Simulation summary

| compound | symmetry | theory | result |
|---|---|---|---|
| Al8NbSc3 | R3m | r2SCAN meta-GGA | interband ε2 (0.5 eV) 54; interband ε2 (0.75 eV) 47; interband ε2 (1 eV) 34; interband ε2 (1.25 eV) 36; interband ε2 (1.5 eV) 36; interband ε2 (2 eV) 30 |
| Ba2Pd4AgSb3 | P-4m2 | r2SCAN meta-GGA | interband ε2 (0.5 eV) 44; interband ε2 (0.75 eV) 29; interband ε2 (1 eV) 19; interband ε2 (1.25 eV) 15; interband ε2 (1.5 eV) 12; interband ε2 (2 eV) 11 |
| RuNiSr2O6 | I4/m | r2SCAN+U | interband ε2 (3 eV) 4.2; interband ε2 (5 eV) 3.8 |
| ZnCuLa2 | Fm-3m | r2SCAN meta-GGA | interband ε2 (3 eV) 8.8; interband ε2 (5 eV) 5.8 |